Computed values

HfSiO4 (I41/amd), N on O's site next to a vacancy of O, charge -1; DFT-r2SCAN (remark: such values missed their lab check, which had only other elements; the frozen core may make Hf's shifts 10 to 20% too large); initial-state shift in Hf 4f core-electron binding energy (ΔCEBE) from its perfect-crystal value, for a single atom 1.7 Å from the defect center -0.64 eV; initial-state shift in Hf 4f core-electron binding energy (ΔCEBE) from its perfect-crystal value, for a single atom 1.8 Å from the defect center -1.06 eV
HZO (HfZrO4) (Pc, No. 7), pair made of carbon at the oxygen position and an oxygen-site vacancy, polar orthorhombic structure, (001) planes alternately occupied by hafnium and zirconium, 0 charge state, first oxygen site having 2 Zr neighbors at 2.03–2.16 Å and 1 Hf at 2.13 Å, the second having 2 Zr at 2.04–2.16 Å and 1 Hf at 2.13 Å; DFT-r2SCAN (remark: such values missed their lab check, which had only other elements); initial-state shift in Hf 4f core-electron binding energy (ΔCEBE) from its perfect-crystal value, for a single atom 4.9 Å from the defect center 0.24 eV
baddeleyite-type hafnium oxide, pair made of a hafnium-site vacancy and hydrogen at an interstitial site, defect charge of -1; DFT-r2SCAN (remark: such values missed their lab check, which had only other elements; the frozen core may make Hf's shifts 10 to 20% too large); initial-state shift in Hf 4f core-electron binding energy (ΔCEBE) from its perfect-crystal value, for a single atom 3.0 Å from the defect center 0.10 eV; initial-state shift in Hf 4f core-electron binding energy (ΔCEBE) from its perfect-crystal value, for a single atom 3.3 Å from the defect center -0.44 eV; initial-state shift in Hf 4f core-electron binding energy (ΔCEBE) from its perfect-crystal value, for a single atom 3.4 Å from the defect center -0.11 eV; initial-state shift in Hf 4f core-electron binding energy (ΔCEBE) from its perfect-crystal value, for a single atom 3.6 Å from the defect center -0.35 eV; initial-state shift in Hf 4f core-electron binding energy (ΔCEBE) from its perfect-crystal value, for a single atom 3.7 Å from the defect center -0.13 eV; initial-state shift in Hf 4f core-electron binding energy (ΔCEBE) from its perfect-crystal value, for a single atom 3.9 Å from the defect center -0.29 eV